Calculated properties

## a shorted capacitor of polar (Pca21) HfO2 (001) between Ti-ended TiN(111) electrodes, 10 cation planes thick, rock-salt TiN strained to fit the film, abrupt single-domain model, polarization counted from cubic fluorite, planes counted from the interface that the polarization points away from
r2SCAN+rVV10 results
remark: not checked against measurements
layer-projected DOS at the Fermi energy, cation layer 1: 0.23 per eV per cation
layer-projected DOS at the Fermi energy, cation layer 2: 0.010 per eV per cation
layer-projected DOS at the Fermi energy, cation layer 3: 0.0012 per eV per cation
layer-projected DOS at the Fermi energy, cation layer 4: 9.5e-05 per eV per cation
layer-projected DOS at the Fermi energy, cation layer 5: 7.5e-06 per eV per cation
layer-projected DOS at the Fermi energy, cation layer 6: 9.8e-06 per eV per cation